Simulation summary

Calculations on a t-Hf$_{0.5}$Zr$_{0.5}$O$_{2}$ (112) slab in vacuum (P42/nmc, 8 cation layers) (indices defined for lattice constants 3.6, 3.6, 5.2 Å, hafnium and zirconium occupying alternate planes, double-sided adsorption with 2 H$_{2}$O per side in a 37 Å² cell) with one-shot HSE06 on r²SCAN+rVV10 orbitals and geometries (remark: the same calculation in r2SCAN+rVV10 missed its lab check; it may have no barrier to the lower form; only metastable) yield a surface energy (mean of both faces, relative to the crystal and free H2O at 0 K) of 0.16 J/m2.